thortveitite-type Cd2As2O7, biaxially strained by +0.75% in the (001) plane by DFT (PBE) → theoretical smallest direct gap 1.847 eV
Zr2SnPtSe8, sheet by HSE06 hybrid DFT → theoretical smallest direct gap 0.932 eV